DFT-r2SCAN gives tetragonal YRh₄P₃ (P4/mmm) an electronic DOS in a window of about ±0.2 eV centered on the Fermi energy of 0.421 states/eV per atom. MACE-MPA-0 (machine-learned potential) predicts that Au3Ag4 (Immm) has a ΔH_f of -0.05 eV atom⁻¹. PBEsol+SOC predicts that L12 Ni3Sn (Pm-3m) has an electronic DOS in a window of about ±0.2 eV centered on the Fermi energy of 0.700 states/eV per atom. DFT-r2SCAN predicts that orthorhombic LaLuSe₃ (Pnma) has a lowest q = 0 optical phonon frequency ν_opt (minus sign if imaginary) of 27.24 cm^-1, a relative permittivity ε_r (electronic contribution, averaged over directions) of 7.219 and a directionally averaged long-wavelength refractive index of 2.687. DFT-PBEsol gives cubic CuHf₃N₄ (Pm-3m) a ΔH_f of -1.38 eV atom⁻¹. WC predicts that tetragonal VW (P4/nmm) has an electronic DOS in a window of about ±0.2 eV centered on the Fermi energy of 0.854 states/eV per atom and a Fermi velocity averaged over the Fermi surface of 5.110 10⁵ m/s. DFT-PBEsol predicts that tetragonal LaMn₂Ga₂ (I4/mmm) (remark: not the ground state; without LO-TO splitting) has a highest Γ-point phonon frequency of 246 cm^-1. PET-MAD-S 1.6 (machine-learned potential) predicts that InGaTlSb3 (Cc) has a bulk modulus B_0 of 43 GPa. PET-OMat-S (machine-learned potential) predicts that tetragonal MgCdSc₈Zr₂ (I4/mmm) (+1.6% biaxial strain in the (110) plane, other dimensions held) has a lowest q = 0 optical phonon frequency ν_opt (minus sign if imaginary) of 63.32 cm^-1. PBEsol+U+D3(BJ)-ATM gives tetragonal LuScCu₂O₂S₂ (P4mm) a static dielectric constant κ of 24.1. DFT-HSE06 gives monoclinic Na₂MoO₂Se₂ (C2/c) (remark: doubtful: it relaxed to a cell whose proportions differ from the given one's by over 8%) an atomic volume of 23.8 Å^3/atom. PET-OMAD-S (machine-learned potential) gives rhombohedral Sn₅SSe₂Te₂ (R3m) a polycrystalline shear modulus in the Voigt-Reuss-Hill approximation of 21.82 GPa, an E_Hill of 56.89 GPa, an elastic stiffness coefficient c11 of 76.41 GPa, an elastic stiffness coefficient c12 of 25.82 GPa, an elastic stiffness coefficient c13 of 42.00 GPa and an elastic stiffness coefficient c33 of 62.32 GPa. DFT-PBEsol gives Mg5SSe4 (I4/mmm) (-1.5% biaxial strain in the (001) plane) a lowest q = 0 optical phonon frequency ν_opt (minus sign if imaginary) of 64.37 cm^-1, a relative permittivity ε_r (electronic contribution, averaged over directions) of 6.382, a directionally averaged long-wavelength refractive index of 2.526 and an optical birefringence (extraordinary minus ordinary) of 0.007. DFT-r2SCAN predicts that tetragonal Mg₃AgZn₂ (P4/mmm) has a ΔH_f of -0.11 eV atom⁻¹. DFT (LDA) predicts that tetragonal ScRhGa₅ (P4/mmm) has an electronic DOS in a window of about ±0.2 eV centered on the Fermi energy of 0.286 states/eV per atom. DFT-r2SCAN predicts that tetragonal NbRh₂Hg (I4/mmm) (-1% biaxial strain in the (001) plane) (remark: without LO-TO splitting) has a highest Γ-point phonon frequency of 192 cm^-1. DFT (LDA) gives monoclinic Sc₂InN₃ (P2/m) a ΔH_f of -1.50 eV atom⁻¹. DFT-PBEsol gives tetragonal Mg₆AlGa (P4/mmm) (remark: without LO-TO splitting) a highest Γ-point phonon frequency of 271 cm^-1. LDA+U gives rhombohedral GdTlS₂ (R-3m) a largest atomic spin magnetic moment of 6.878 Bohr magnetons. DFT-r2SCAN gives cubic AuSnSb (P2₁3) a lattice parameter along the a axis of 6.687 Å, a ρ of 9.716 g/cm^3 and a mean nearest-neighbour (NN) spacing of 2.774 Å. GAM gives SnGe (R-3m) (-1% biaxial strain in the (0001) plane) an electronic DOS in a window of about ±0.2 eV centered on the Fermi energy of 0.191 states/eV per atom, a Fermi velocity averaged over the Fermi surface of 5.009 10⁵ m/s, an elastic strain energy of 1.580 meV atom⁻¹ and a ⟨σ_∥⟩ (tension positive) of -0.817 GPa. PET-OMat-S (machine-learned potential) gives Sc6Ru2Li3Ag (I4mm) a transverse wave speed c_T in a polycrystalline solid of 2.427 km/s and an elastic-constant Debye temperature T_D of 297.4 K. DFT-r2SCAN predicts that FeNi2Te4 (C2/m) (+1% biaxial strain in the (001) plane) has a lattice parameter along the a axis of 12.61 Å, a b-axis lattice constant of 3.937 Å, a unit-cell edge length c of 6.609 Å, a ρ of 8.024 g/cm^3, a mean nearest-neighbour (NN) spacing of 2.567 Å and a minimum first-shell coordination distance d_min of Fe of 2.591 Å. PET-OMat-S (machine-learned potential) gives tetragonal AgCuCdSnSe₄ (I-4) an elastic stiffness coefficient c44 of 22.61 GPa, a ν (Hill average) of 0.352, a longitudinal wave speed c_L in a polycrystal of 3.556 km/s, a transverse wave speed c_T in a polycrystalline solid of 1.700 km/s and an elastic-constant Debye temperature T_D of 189.7 K.